Simulation summary

Ru$_{2}$CoNi$_{2}$Al$_{3}$(11$\bar{2}$0) surface (R3m), slab thickness = 4.1 Å
functional: r²SCAN+rVV10
WF: 4.84 eV